r2SCAN meta-GGA predicts that palladium sulfate [P42/m] has a volume of 13.7 Å³/atom. r2SCAN meta-GGA gives TaGa5La3O14 [P321] a volume of 13.4 Å³/atom.